## LuYCu6 in R-3m
GGA-PBEsol results
density of states within about 0.2 eV of the Fermi level: 0.530 states/eV per atom

## MnP-type NiSi, (100) in-plane biaxial strain of -0.5%
GGA-PBE results
longest distance from Ni to its first shell of neighbours: 2.697 Å
strain normal to the (100) plane: 0.401 %

## RuIr3Ni2Si3 in P3m1, -2% [0001] uniaxial strain
DFT-LDA results
theoretical band gap: 0.00 eV

## AlBAs2, 2D sheet
DFT-LDA results
ionization energy: 5.17 eV

## fluorite-type PtGa2 in Fm-3m, on the lattice of PtAl2
GGA-PBEsol results
density of states within about 0.2 eV of the Fermi level: 0.367 states/eV per atom
mean Fermi velocity: 10.92 10⁵ m/s
shear modulus (Hill average): 23.76 GPa
Young's modulus (Hill average): 67.54 GPa
elastic constant C11: 165.6 GPa
elastic constant C12: 131.7 GPa

## LaScSb2O6 in R3m
DFT-LDA results
hole mass (harmonic mean over directions): 2.334 m_e

## BiInO2Se in I4mm
SevenNet-0 (machine-learned potential) results
formation energy: -1.06 eV/atom

## InB4P5 in Cm
GGA-PBEsol results
density: 3.818 g/cm³
mean distance to the nearest neighbour: 2.021 Å
lattice constant a: 11.17 Å
lattice constant b: 3.315 Å
lattice constant c: 8.353 Å
β of the conventional cell: 118.3 °

## PtNiGeSi in Pm
r2SCAN+rVV10 results
density of states within about 0.2 eV of the Fermi level: 0.256 states/eV per atom

## In3AlP2As2 in Pmm2, (001) in-plane biaxial strain of +1.5%
HSE06@PBE results
theoretical band gap: 0.96 eV

## Zr3Si3N8 in C2
r2SCAN meta-GGA results
formation energy: -1.38 eV/atom

## GaAl6SbAs6 in Cm
r2SCAN meta-GGA results
theoretical smallest direct gap: 1.418 eV